| compound | case | theory | remark | initial-state O 1s binding-energy shift caused by the defect (one atom 4.0 Å from the defect's centre) [eV] | initial-state Si 2p binding-energy shift caused by the defect (one atom 4.1 Å from the defect's centre, the lower in value of 2 sorts there) [eV] | initial-state Si 2p binding-energy shift caused by the defect (one atom 4.1 Å from the defect's centre, the higher in value of 2 sorts there) [eV] |
|---|---|---|---|---|---|---|
| SiO2/Si(001) (model 4) | O dangling bond (backed by one Si) (charge -1; 7.5 Å into the amorphous SiO2 from the interface; nearest its centre are O at 0.0 Å, Si at 1.5 Å and O at 2.7 Å) in a stack | PBEsol on HSE06 geometries | atoms' shifts narrowly missed their lab check; one small model of the interface | -0.58 | -0.87 | -0.52 |